DFT results

Compound  System  Theory  Magnetic moment within the O's atomic spheres (at 4.78 fs) [μB]  Magnetic moment within the O's atomic spheres (at 9.93 fs) [μB]  Magnetic moment within the O's atomic spheres (at 14.83 fs) [μB]  Magnetic moment within the O's atomic spheres (at 21.88 fs) [μB]  Magnetic moment within the O's atomic spheres (at 30.25 fs) [μB]  Magnetic moment within the O's atomic spheres (at 38.07 fs) [μB]
fluorinated bixbyite Y2O3(111), with 3.1 bridging F per nm²  recoil ejection of O from the surface, kick along the outward normal to the O atom, which has 3 O-Y bonds to the surface and lies 0.55 Å below the highest atom, 1.94 nm² cell at 0 K, one trajectory after a recoil of 10.79 eV  r²SCAN molecular dynamics  0.00  0.00  0.00  0.68  0.94  1.00